Simulation summary

- BN in F-43m, vacancy of N, charge +3: r2SCAN average Bader charge of 4 B atoms 1.9 Å from the defect center 2.19 e, average Bader charge of 12 N atoms 2.5 Å from the defect center -2.19 e
- sinoite (N2OSi2), N-site vacancy complexed with a B substitutional on Si, charge 0, atom: B with 1 O at 1.38 Å and 2 N at 1.46 to 1.49 Å, part of the defect: r2SCAN ground-state q_Bader(B) 2.28 e
- InP in F-43m, B on In's site at the antiphase boundary on (110), after sliding sideways from the ideal structure, charge 0: r2SCAN net atomic charge of B from Bader analysis, site nearest the fault plane 0.25 e, distance between boron and its closest atom, for B on the site nearest the fault plane 2.05 angstrom, QTAIM charge of B at a site remote from the fault 0.53 e, dNN(B) far from the fault 2.081 angstrom, relaxation volume far from the fault -36.4 Å³
- CSi in F-43m, B_C at the (111) extrinsic stacking fault, charge state -1: r2SCAN net atomic charge of B from Bader analysis, site nearest the fault plane -2.93 e, distance between boron and its closest atom, for B on the site nearest the fault plane 1.908 angstrom, QTAIM charge of B at a site remote from the fault -2.93 e, dNN(B) far from the fault 1.907 angstrom
- wurtzite AlN in P63mc, B on Al's site next to Si on Al's site, charge +1, atom: B with 3 N at 1.55 Å, part of the defect: r2SCAN ground-state q_Bader(B) 2.15 e
- alpha-quartz O2Si, F substitutional on O complexed with a B substitutional on Si, charge 0, atom: B with 3 O at 1.36 to 1.37 Å, part of the defect: r2SCAN ground-state q_Bader(B) 2.40 e
- zinc-blende GaAs in F-43m, B on As's site, charge 0, atom: B with 3 Ga at 2.09 Å, part of the defect: r2SCAN ground-state q_Bader(B) -0.44 e
- diamond-cubic Ge in Fd-3m, H interstitial complexed with a substitutional B atom, at the measured lattice, charge 0, atom: B with 1 H at 1.31 Å and 3 Ge at 2.12 to 2.13 Å, part of the defect: r2SCAN ground-state q_Bader(B) 0.08 e